We ran transition-state theory on r²SCAN+rVV10 on the etch step (*Si)3Si• + CH3F(g) → (*Si)3SiF + CH3(g) (the dangling bond taking F from CH3F) on H-covered Si(111) with one adatom bound to each topmost Si (1.15 nm² slab model) (remark: this method missed its lab check on barriers; semilocal DFT tends to lower or remove radicals' barriers) and found that its log10 of the rate of passage through the TS in s⁻¹ per free site from the gas-phase reactant at 1 Torr and 25 °C is -5.4, its log10 of the rate of passage through the TS in s⁻¹ per free site from the gas-phase reactant at 1 Torr and 250 °C is -1.2, its log10 of the rate of passage through the TS in s⁻¹ per free site from the gas-phase reactant at 1 Torr and 600 °C is 1.4, its log10 of the rate constant in s⁻¹ for reaction from the adsorbed state at 25 °C is 1.5 and its log10 of the rate constant in s⁻¹ for reaction from the adsorbed state at 250 °C is 6.4.
We ran transition-state theory on rev-vdW-DF2//r²SCAN+rVV10 on the etch step (*O)SiF3 + H2(g) → *OH + SiHF3(g) (H2 breaking the last Si-O back bond; once the site has reacted with 1 HF) on α-quartz SiO2(0001) with a silanol number of 9.7 OH/nm² (all geminal) (1.44 nm² slab model) (remark: r2SCAN+rVV10 missed its lab check on barriers) and found that its log10 of the rate of passage through the TS in s⁻¹ per free site from the gas-phase reactant at 1 Torr and 25 °C is -32.4, its log10 of the rate of passage through the TS in s⁻¹ per free site from the gas-phase reactant at 1 Torr and 250 °C is -17.3 and its log10 of the rate of passage through the TS in s⁻¹ per free site from the gas-phase reactant at 1 Torr and 600 °C is -9.3.